Computed values

Formula  Case  Functional  Remark  Result
an N vacancy near the interface of amorphous Al2O3 on amorphous Si3N4  1.2 Å into the amorphous Si3N4 from interface 2, at a site bonded to 3 Si  HSE06  one site in one model; the defect moves or rebonds away from this site; this method missed its lab check  transition level above valence band of amorphous Si3N4 (+1/-1) 2.31 eV; transition level below conduction band of amorphous Si3N4 (+1/-1) 2.14 eV; transition level above valence band of amorphous Al2O3 (+1/-1) 4.44 eV; transition level below conduction band of amorphous Al2O3 (+1/-1) 0.99 eV
oxygen interstitial close to the SiO₂/Si₃N₄ interface  d = 1.5 Å from interface 2 into a-Si₃N₄, bonding: 3 Si (q = +2), 2 Si (q = -2)  r2SCAN  one site in one model; a metastable level in HSE06; the defect moves or rebonds away from this site; its depth differs with its charge; the same calculation in HSE06 missed its lab check  transition level above valence band of amorphous Si3N4 (0/-1) 1.32 eV; transition level above valence band of amorphous Si3N4 (-1/-2) 1.23 eV